DFT results

When neutral interstitial carbon (C_i) in AlGa3Ni3Pd (space group R3) (supercell of 32 atoms) is calculated with HSE06 hybrid DFT, the average DOS within approximately ±0.4 eV of the Fermi level is 0.169 states/eV per atom.
We ran MS-PBEl on Al3Ni2Ru (space group P-3m1) and found that its average DOS within approximately ±0.4 eV of the Fermi level is 0.497 states/eV per atom.
We ran r2SCAN meta-GGA on a potassium-for-strontium substitution (K_Sr) in Mg5Sr (space group P4/mmm) (1 of 9 replaced) and found that its unit-cell parameter a is 3.591 Å, its c-axis lattice parameter is 12.44 Å, its ⟨d_NN⟩ (dopant site, 12-fold coordination) is 3.631 Å and its relative change in mean atomic volume is 0.274 %.
We ran HSE06 hybrid DFT on a film with its surfaces parallel to the (110) planes of BiSnInMg (around 7 Å in thickness, indices relative to the ordered structure's axes, outermost In exchanged for Tl) (remark: doubtful: this k-mesh is coarse for a metal) and found that its work function is 3.95 eV.
We ran HSE03 on the (110) surface of Sc4PdAg3 (space group P4/mmm) (9.4 Å film) (remark: doubtful: it includes the strain energy of another functional's geometry) and found that its surface energy is 1.19 J m-2.
We ran r2SCAN meta-GGA on a neutral copper monovacancy (V_Cu) in CuZr5Sb3 (space group P63/mcm) (supercell of 36 atoms) and found that its average DOS within approximately ±0.4 eV of the Fermi level is 0.589 states/eV per atom.
We ran DFT (PBEsol) on NiCoScGe2 (space group I-4m2) and found that its total magnetic moment per atom is 0.17 μ_B/atom.
We ran DFT (PBEsol) on AlPdMgBa (space group R3m) and found that its elastic constant C13 is 22.02 GPa, its elastic constant C33 is 47.06 GPa, its elastic constant C44 is 11.28 GPa, its polycrystalline Poisson's ratio ν (Hill average) is 0.317, its polycrystalline P-wave velocity is 3.627 km/s and its isotropic aggregate V_S is 1.878 km/s.